First-principles data

PET-MAD-S 1.6 (machine-learned potential) gives a neutral Ga-on-In antisite (site 2 of 4) in In4GaAlP6 [P1] (36-atom cell, from the pure elements) an E_f of -0.2 eV.